First-principles data

* gaseous CrCp(CO)2(NO): PBE0-D3(BJ) shortest Cr-C distance (centre to ligand) 1.840 Å, longest Cr-C distance (centre to ligand) 2.214 Å, Cr-N distance (centre to ligand) 1.661 Å, intrinsic atomic orbital charge on the central Cr 0.61 e, Bader charge on the central Cr 1.24 e
* gaseous Cr(CO)5(CNMe), CNMe: methyl isocyanide: PBE0-D3(BJ) shortest Cr-C distance (centre to ligand) 1.870 Å, longest Cr-C distance (centre to ligand) 1.949 Å, intrinsic atomic orbital charge on the central Cr 0.33 e, Bader charge on the central Cr 1.18 e
* gaseous Cr(CO)3⁻, sextet, anion of: tricarbonylchromium: ωB97X-D3(BJ) (remark: a ground state's spin is unsure) shortest Cr-C distance (center to ligand) 1.913 Å, longest Cr-C distance (center to ligand) 1.932 Å, smallest C-Cr-C angle 102 degrees, largest C-Cr-C angle 155 degrees